Calculated properties

We ran HSE06 hybrid DFT on Cr_Mo–H_ad complex in free-standing monolayer 2H-MoTe2 (remark: the same atoms are lower as another defect; such sites, shapes and spins missed their lab check) and found that its perpendicular height of the H atom above the sheet's outermost atomic plane for q = -2 is 1.34 angstrom and its net Bader charge of H in the -2 charge state is -0.27 e.